First-principles data

We ran HSE06 + transition-state theory with a kT/h prefactor on a Ge-centred dangling bond with O₂Ge back-bonds near the interface of GeO2 on Ge(001), model #2 (1.1 Å into the amorphous GeO2 from interface 1, total charge 0, reaction: Ge-H → H in one of that atom's back bonds) (remark: one path at one site in one model; the bonds that change differ from those named; not checked against measurements) and found that its common logarithm of the forward rate coefficient in s⁻¹, with zero-point correction, at 125 °C is -9.5, its common logarithm of the forward rate coefficient in s⁻¹, with zero-point correction, at 400 °C is -0.1, its log10 of the ZPE-corrected reverse rate constant in s⁻¹ at 125 °C is 0.2 and its log10 of the ZPE-corrected reverse rate constant in s⁻¹ at 400 °C is 5.6.
When a Si dangling bond (backed by two Si and one O) near the interface of SiO2 on Si(001) (model 3) (0.7 Å into the Si from interface 2, total charge +1, reaction: Si-H + H in a bond of the channel → bare Si + H2) is calculated with r2SCAN + transition-state theory with a kT/h prefactor (remark: one path at one site in one model; the H2 is bound to the site; the same calculation in HSE06 missed its lab check), the common logarithm of the forward rate coefficient in s⁻¹, with zero-point correction, at 125 °C is 2.0, the common logarithm of the forward rate coefficient in s⁻¹, with zero-point correction, at 400 °C is 6.7, the log10 of the ZPE-corrected reverse rate constant in s⁻¹ at 125 °C is 7.3 and the log10 of the ZPE-corrected reverse rate constant in s⁻¹ at 400 °C is 9.8.
We ran r2SCAN + transition-state theory with a kT/h prefactor on a regular O atom near the interface of HfO2 on Si(001) (0.1 Å into the amorphous HfO2 from interface 2, the lower (001) face of Si against HfO2, total charge +1, reaction: H in a bond of the channel → H on the interface's O) (remark: one path at one site in one model; an end point may not be fully relaxed; more than one step, with one saddle converged; not checked against measurements) and found that its common logarithm of the forward rate coefficient in s⁻¹, with zero-point correction, at 125 °C is -4.9 and its common logarithm of the forward rate coefficient in s⁻¹, with zero-point correction, at 400 °C is 2.6.
When an O vacancy near the interface of m-HfO2(001) on a-SiO2 (5.9 Å into the monoclinic HfO2 from interface 2, total charge +1, reaction: H in the O vacancy → the vacancy + H on a nearby anion) is calculated with HSE06 + transition-state theory with a kT/h prefactor (remark: one path at one site in one model; not checked against measurements), the common logarithm of the forward rate coefficient in s⁻¹, with zero-point correction, at 125 °C is -28.9 and the common logarithm of the forward rate coefficient in s⁻¹, with zero-point correction, at 400 °C is -11.6.
We ran HSE06 + transition-state theory with a kT/h prefactor on a Ga dangling bond back-bonded to three N atoms near the interface of SiO2 on the polar faces of Al0.25Ga0.75N (0.6 Å into the Al0.25Ga0.75N from interface 1, the metal face, (0001), of Al0.25Ga0.75N against SiO2, total charge 0, reaction: among the atoms of Ga• + H2S, a step that breaks Ga-O and S-H and forms Al-S, Ga-O and O-H) (remark: one path at one site in one model; a more direct path may be much lower; more than one step, with one saddle converged; not checked against measurements) and found that its common logarithm of the forward rate coefficient in s⁻¹, with zero-point correction, at 125 °C is -0.6, its common logarithm of the forward rate coefficient in s⁻¹, with zero-point correction, at 400 °C is 5.1, its log10 of the ZPE-corrected reverse rate constant in s⁻¹ at 125 °C is -2.1 and its log10 of the ZPE-corrected reverse rate constant in s⁻¹ at 400 °C is 4.2.